First-principles data

According to PBEsol, tetragonal Ba4Sn3O10 (I4/mmm) has a formation energy of -2.41 eV per atom.

According to r²SCAN, HfSiSe (P4/nmm) (+2% biaxial strain in the (100) plane, other dimensions held) has an energy relative to the unstrained cell of 10.07 meV/atom and a mean in-plane stress, positive in tension of 4.315 GPa.

According to rVV10, O1-nickel dioxide (P-3m1) (-3% strain applied along the [0001] axis) (remark: doubtful: it relaxed to a cell whose proportions differ from the given one's by over 8%) has a calculated smallest direct gap of 0.853 eV.

According to r²SCAN, rhombohedral PtAuAg2 (R-3m) (+1.2% strain applied along the [0001] axis) has a density of states within about 0.2 eV of the Fermi level of 0.330 states/eV per atom, a mean Fermi velocity of 10.07 10⁵ m/s and a uniaxial stress, positive in tension of 1.692 GPa.